Simulation summary

aqueous-phase attack of the OH⁻ ion that cleaves the Si–N bond of Si(NH2)2(OH)-NHSiH3 (a cluster representing silicon nitride), with 6 extra explicit water molecules and 1 M etchant, via an associative route by B3LYP-D4/C-PCM (remark: this method missed its lab check; ωB97M-V's Si-N barriers are far below those from measured etch rates) => Gibbs energy rise at 25 °C (between the two points that set ωB97M-V's barrier) 64.5 kJ/mol
Ti on Ru's site in amorphous Ru72B28, mean over sites by r²SCAN (remark: this method missed its lab check; a learned potential made the glass; some hops differ from the host atom's; only 1 site gave a value; sites were chosen for an easy hop of the host's atom) => activation energy of the vacancy hop relative to Ru's own (barrier difference less binding) -0.58 eV
tantalum(V) nitride (Cmcm), rhenium replacing tantalum (Re_Ta), 8f site, CN = 6 (N), mean bond length 2.09 Å, with elemental-phase reservoirs by rev-vdW-DF2 with HSE06 band edges (remark: not checked against measurements) => formation energy with Fermi level in mid gap 3.45 eV, most stable charge with Fermi level in mid gap 2 e
GaN(0001), with three Cl for every four top Ga atoms, band of the Ga-Cl stretch of Cl bonded to Ga (3 modes per cell), cell area 1.0 nm² by r²SCAN+rVV10 (remark: the slab has an unscreened polarization field; less sure, as it couples to atoms that were held) => harmonic wavenumber of the band's lowest mode 390 cm-1, harmonic wavenumber of the band's highest mode 412 cm-1, harmonic wavenumber (as seen by a field normal to the surface) 412 cm-1, harmonic wavenumber (as seen by a field parallel to the surface) 390 cm-1
Si–Si bond oxidation in SiH(SiH3)2-SiH3 (Si cluster model) by aqueous HO2⁻, 1 extra explicit H2O, 1 M etchant, multistep oxidation by ωB97M-V/C-PCM//B3LYP-D4 (remark: this method missed its lab check; in ωB97M-V/SMD it lies below a neighboring minimum, so is no barrier from that side; with so few waters the separated reactants lie too high, so the etchant seems too reactive) => Gibbs energy of the first transition state relative to the separated reactants (Si-O forms, 25 °C) 14.5 kJ/mol
zirconium disilicide (Cmcm), rhodium replacing silicon (Rh_Si), most favorable crystallographically distinct site, rich conditions limited only by the pure elements or spontaneous vacancies, no other intermetallics or compounds included by r²SCAN (remark: not checked against measurements) => solution energy (Zr-rich, Rh from bulk Rh) -1.27 eV, solution energy (Si-rich, Rh from bulk Rh) -0.48 eV
monoclinic hafnia, tungsten replacing hafnium adjacent to sulfur replacing oxygen (W_Hf–S_O), charge -1, spin 3/2, on the O site with 3 Hf at a mean 2.08 Å, about C1 symmetry, nucleus: O with 2 Hf at 1.99 to 2.11 Å and 1 W at 2.02 Å, 2.02 Å from the atom with the most spin by DD-PBE0 on HSE06 geometries => isotropic ¹⁷O hyperfine coupling a 0.23 MHz, axial ¹⁷O hyperfine coupling b (A∥ = a + 2b) 2.05 MHz, quadrupole coupling eQVzz/h of ¹⁷O -1.49 MHz, net spin on the atom (in its Voronoi cell) 0.120 electrons
amorphous-phase Zn2SiO4 by DD-PBE0 on r²SCAN+rVV10 cells (remark: a learned potential made the glass) => theoretical gap with tail states 5.62 eV
IrSi (Pnma), Hf migration by the vacancy mechanism, on Ir's site, paired with a vacancy of Ir, axes b < a < c by RPBE on r²SCAN geometries (remark: the same calculation in r2SCAN missed its lab check) => activation energy of diffusion at a fixed vacancy concentration 2.21 eV
non-crystalline In–Ga–Zn oxide with [In]:[Ga]:[Zn] = 1:1:4, O atom (of a hydroxyl; neighbours Ga at 1.92 Å (which has 5 O), Zn at 2.00 Å (4 O), In at 2.35 Å (6 O); H at 1.008 Å; 1.01 Å from the defect) at interstitial H (charge +1; as a hydroxyl; nearest metals Zn at 2.4 Å, Ga at 2.4 Å, Zn at 2.6 Å, In at 2.7 Å and Ga at 2.8 Å) by LAK on r²SCAN geometries (remark: such values missed their lab check; a learned potential made the glass; includes a lasting rearrangement of the glass; the sign means little, as η is near 1) => quadrupole coupling C_Q of ¹⁷O -4.31 MHz, field-gradient asymmetry η 0.84
α-quartz silica, oxygen monovacancy adjacent to sulfur replacing oxygen (V_O–S_O), charge +1, spin 1/2, about C1 symmetry, nucleus: Si with 2 O at 1.61 to 1.63 Å and 1 S at 2.10 Å, with the most spin by HSE06 (remark: this charge is never the stable one; the isotropic part lacks core polarization) => isotropic ²⁹Si hyperfine coupling a -1025 MHz, axial ²⁹Si hyperfine coupling b (A∥ = a + 2b) -58.9 MHz
stibnite Sb2S3 (Pnma), interstitial Mo, with the pure elements as reservoirs by rev-vdW-DF2 with HSE06 band edges (remark: a lower state may be missing; not checked against measurements) => formation energy with Fermi level in mid gap 1.09 eV, most stable charge with Fermi level in mid gap 3 e
H/Si(001)-(2×1) (fully covered apart from the reacting sites), band of the bend of GeH bonded to three Si (2 modes per cell) at the reacting site after the step H2O(g) → OH* + H* (at the two atoms of one dimer (bare Si and bare Ge)), cell area 2.4 nm² by r²SCAN+rVV10 (remark: the product may have lower forms) => harmonic wavenumber of the band's lowest mode 548 cm-1, harmonic wavenumber of the band's highest mode 562 cm-1
reaction Ru(C6H6)(chd)* → Ru(cyclo[CCHCHCHCHCH])(chd)* + H* on Ru(10-15) precovered with 11.8 H per nm², 1.69 nm² cell, chd: 1,3-cyclohexadiene by optB88-vdW//rev-vdW-DF2 (remark: the same calculation in rev-vdW-DF2 missed its lab check on clean surfaces' barriers; an adsorbate's ring lies on the surface, and has nearly left its metal) => activation barrier from the adsorbed reactant 0.90 eV
gaseous AlEtCl, name: chloro(ethyl)aluminium by binary-encounter-Bethe (BEB) theory on G0W0 levels//ωB97X-D3(BJ) (remark: not checked against measurements) => total electron-impact ionization cross section at 8 eV 0.00453 Å², total electron-impact ionization cross section at 10 eV 0.336 Å², total electron-impact ionization cross section at 12 eV 0.815 Å², total electron-impact ionization cross section at 15 eV 2.54 Å², total electron-impact ionization cross section at 20 eV 5.78 Å², total electron-impact ionization cross section at 30 eV 9.92 Å²
gaseous B(OH)3, name: trihydroxyborane by binary-encounter-Bethe (BEB) theory on G0W0 levels//ωB97X-D3(BJ) (remark: not checked against measurements) => electron-impact ionization rate coefficient (Maxwellian electrons, kT = 2 eV) 5.2e-17 m³/s, electron-impact ionization rate coefficient (Maxwellian electrons, kT = 3 eV) 6.5e-16 m³/s, electron-impact ionization rate coefficient (Maxwellian electrons, kT = 5 eV) 5.8e-15 m³/s, electron-impact ionization rate coefficient (Maxwellian electrons, kT = 10 eV) 3.9e-14 m³/s